DFT-r2SCAN run on V-Mo-Rh compound VMo3Rh6 (space group P2_1/m, No. 11) finished: site-projected magnetic moment of V = 0.89 Bohr magnetons
DFT-r2SCAN run on Np-Mg-Pd compound NpMgPd6 (space group P4/mmm, No. 123) finished: net spin moment = 0.0 Bohr magnetons per atom
DFT-r2SCAN run on hexagonal CoNiP finished: R(450 nm) = 51 %, R(550 nm) = 52 %, R(633 nm) = 51 %, R(650 nm) = 51 %
DFT-r2SCAN run on Y5Ir2Sn (space group I4/mcm) finished: closest Y–Ir contact distance = 2.86 Å, closest Y–Sn contact distance = 3.31 Å
DFT-HSE06 run on Li2Mn3RhO8 (space group C2/m) finished: maximum absolute local magnetic moment on Mn (atomic-sphere integration) = 3.34 Bohr magnetons
DFT-r2SCAN run on ordered ScMg0.5Zn2.5 (space group Amm2, No. 38) finished: spectral extent of optical hyperbolicity = 0.00 eV, mean ε2 over 800–2500 nm (interband only, no Drude term) = 38
DFT-r2SCAN run on Ca3In12Sn (space group P4/mmm) finished: real part ε_1 of the complex permittivity for 633 nm light = -31, imaginary dielectric function ε_2(633 nm) = 15
DFT-r2SCAN run on O8P2Rb2Ti (space group P-3, No. 147) finished: calculated band gap = 3.3 eV
DFT-r2SCAN run on La-Rh-Ir compound LaRh2Ir (space group R-3m, No. 166) finished: ρ_calc = 12.2 g cm⁻³
DFT-r2SCAN run on Hf-Zn compound HfZn5 (space group P-62m, No. 189) finished: Hf 5d contribution to N(E_F) in states per eV per Hf atom = 1.33, Zn 3d contribution to N(E_F) in states per eV per Zn atom = 0.010
DFT-r2SCAN run on americium oxychloride (space group P4/nmm, No. 129) finished: G = 37.8 GPa, E = 97.4 GPa, Poisson's ratio = 0.29, ρ_calc = 8.93 g cm⁻³, K = 74.2 GPa, universal anisotropic index = 0.65; vs measured: density 8.95 g/cm³ (X-ray diffraction)
DFT-r2SCAN run on La2Cu3Ga (space group Imm2) finished: imaginary dielectric function ε_2 (interband only) at 3 eV = 7.9, imaginary dielectric function ε_2 (interband only) at 5 eV = 6.0